| crystal | space group | case | method | remark | result |
|---|---|---|---|---|---|
| Sc3Sb2S | P-3m1 | (11-20) surface plane, 5.9 Å thick film | PET-OMAD-S (machine-learned potential) | - | E_surf 1.1 J/m^2 |
| BaSn5Te6 | C2/m | - | DFT (PBEsol) | without LO-TO splitting | highest phonon wavenumber at q = 0 (without LO–TO splitting) 122 cm⁻¹ |
| Pb3SnSeTe3 | Pmm2 | neutral Te interstitial, 32-atom cell, from the pure elements | DFT (LDA) | - | formation enthalpy 1.8 eV |
| Pd2Ni5 | R-3m | - | DFT (LDA) | doubtful: it includes the strain energy of another functional's geometry | E_form 0.1 eV per atom |
| Pt2Ag3 | R-3m | - | DFT (r2SCAN) | - | cell parameter a 2.807 Å; unit-cell edge length c 35.56 Å |
| Zr2BiNaO6 | R3 | N_O (4-fold site), 1 in every 18 substituted | hybrid DFT (HSE06) | - | energy of substitution 5.2 eV |
| Ni2Y2Se | R-3m | (10-11) surface plane, 13.4 Å thick film | BEEF-vdW | doubtful: it includes the strain energy of another functional's geometry | E_surf 1.4 J/m^2 |
| BiAuKRb | Ama2 | Te_Bi, 1 in every 8 substituted | r2SCAN+D4 | doubtful | cell spin magnetic moment 0.499 μ_B; largest single-site spin moment (m_max) 0.040 μ_B |
| YRhBi2 | P4/nmm | - | PET-MAD-S 1.6 (machine-learned potential) | without LO-TO splitting | highest phonon wavenumber at q = 0 (without LO–TO splitting) 145 cm⁻¹ |
| HfCuP2 | P4/nmm | (100) surface plane, 10.6 Å thick film | r2SCAN+SOC | - | work function Φ 4.7 eV |
| Ta4SrO11 | P6322 | Zr_Ta (site 2 of 2), 1 in every 8 substituted | sX-LDA | doubtful | theoretical max. energy gap near EF 2.280 eV |
| CaMg5Se6 | C2/m | (010) surface, 17.6 Å film | HISS+SOC | - | valence band maximum below the vacuum level 5.9 eV |
| Ta3NbMo4 | Im-3m | - | hybrid DFT (HSE06) | - | theoretical band-gap energy 0.0 eV |
| Sn3CuAu2 | C2/m | (100) surface plane, 6.5 Å thick film | r2SCAN+SOC | - | electronic DOS in a window of about ±0.2 eV centered on the Fermi energy 0.425 states/eV per atom |
| PbC2N2S2 | C2/c | neutral N vacancy, 28-atom cell, from the pure elements | DFT (r2SCAN) | - | formation enthalpy 2.9 eV |
| CoMoVTi | P4mm | Cu_Co, 1 in every 8 substituted | DFT (PBEsol) | - | electronic DOS in a window of about ±0.4 eV centered on the Fermi energy 0.987 states/eV per atom |
| La4AsTe3 | R-3m | - | DFT (r2SCAN) | - | average volume per atom 33 Å³/atom |
| orthorhombic VGdO3 | - | (100) surface plane, 5.6 Å thick film | hybrid DFT (HSE06) | not the ground state; doubtful: it includes the strain energy of another functional's geometry | E_surf 1.4 J/m^2 |
| CaMg5La2 | I4/mmm | (100) surface, 5.0 Å film | DFT (r2SCAN) | doubtful: the cells may differ in a second way, such as a distortion that only some of them made, so their differences needn't come from the stated change | electronic DOS in a window of about ±0.2 eV centered on the Fermi energy 0.815 states/eV per atom |
| AlRu2La2 | Immm | neutral La_Al, 35 atoms/cell | DFT (r2SCAN) | - | electronic DOS in a window of about ±0.4 eV centered on the Fermi energy 0.614 states/eV per atom |
| Sn5Mg3O8 | Cmm2 | 2D sheet, 2L | r2SCAN+rVV10 | - | theoretical band-gap energy 1.4 eV |
| Pt5Pd3 | P4/mmm | - | DFT (PBEsol) | - | elastic modulus C33 318.1 GPa; elastic modulus C44 82.33 GPa; VRH Poisson's ratio 0.378; polycrystalline longitudinal sound velocity 4.388 km/s; transverse elastic wave velocity in the polycrystal 1.944 km/s; Debye temperature derived from elastic moduli 266.0 K |
| Pb2BaF5I | P4/nmm | Al_Pb (4-fold site), 1 in every 8 substituted | DFT (r2SCAN) | - | cell parameter a 6.035 Å; unit-cell edge length c 9.821 Å; average nearest-neighbor distance at the 4-coordinate dopant site 1.758 Å; relative variation of the volume per atom -2.334 % |
| ZnAs2F12 | P-1 | - | HSE06+D3(BJ) | - | theoretical max. energy gap near EF 6.287 eV; theoretical HOMO-LUMO gap 6.287 eV |